DFT results

We ran r2SCAN+rVV10 on K2ZrSnTe4 (P2/c, No. 13) and found that its incompressibility is 31 GPa.
When La4Pd2ThTe8 (P2_1, No. 4) is calculated with r2SCAN+rVV10, the incompressibility is 54 GPa.
When Cr2MnC2 (Pnma, No. 62) is calculated with r²SCAN, the incompressibility is 208 GPa.
Experiment gives Fe2O3 (corundum type, R-3c) a bulk modulus of 225 GPa (Birch-Murnaghan fit, K' fixed at 4). We ran r2SCAN+U on Fe2O3 (C2/c, No. 15) and found that its incompressibility is 173 GPa.
When Hg10TiGe4Te20 (I-4, No. 82) is calculated with r2SCAN+rVV10, the incompressibility is 32 GPa.
We ran r2SCAN+rVV10 on Th2ScBi2Se (P-3m1, No. 164) and found that its incompressibility is 80 GPa.
When Sr16Bi7PdPtSc7O48 (P1, No. 1) is calculated with r²SCAN, the incompressibility is 143 GPa.
When Hf26Nb2Mo4C19N13 (P4/mmm) is calculated with r²SCAN, the incompressibility is 261 GPa.
We ran r2SCAN+rVV10 on ZnAl2GeAs4 (I-42m, No. 121) and found that its incompressibility is 75 GPa.
When Co3Ni2Te (P6_3/m, No. 176) is calculated with r²SCAN, the incompressibility is 119 GPa.
We ran r²SCAN on Mn3VON3 (R3m, No. 160) and found that its incompressibility is 137 GPa.
When Pd3Bi (Pmma, No. 51) is calculated with r²SCAN, the incompressibility is 138 GPa.
When GaAlO3 (Pna2_1, No. 33) is calculated with r2SCAN+rVV10, the incompressibility is 214 GPa.
When MnSn (P6/mmm, No. 191) is calculated with r²SCAN, the incompressibility is 63 GPa.
We ran r²SCAN on MgNb35N18 (Cm) and found that its incompressibility is 263 GPa.
We ran r²SCAN on LaInTeO6 (P-31c) and found that its incompressibility is 133 GPa.
We ran r2SCAN+rVV10 on In2AlAs3 (I-4m2, No. 119) and found that its incompressibility is 66 GPa.
When Zr6Au3C4 (R-3m, No. 166) is calculated with r²SCAN, the incompressibility is 167 GPa.
We ran r2SCAN+rVV10 on Y2CdSe4 (Imma, No. 74) and found that its incompressibility is 52 GPa.
When ordered CdTe0.5Se0.5 (P3m1, No. 156) is calculated with r2SCAN+rVV10, the incompressibility is 47 GPa.
We ran r²SCAN on ZnBeS2 (P4_12_12, No. 92) and found that its incompressibility is 80 GPa.
When Dy2CF2 (P-3m1, No. 164) is calculated with r2SCAN+rVV10, the incompressibility is 136 GPa.
When ZrW3Zn (P4/nmm, No. 129) is calculated with r²SCAN, the incompressibility is 188 GPa.
We ran r2SCAN+rVV10 on Ca3TeSe2 (P6_3/mmc, No. 194) and found that its incompressibility is 49 GPa.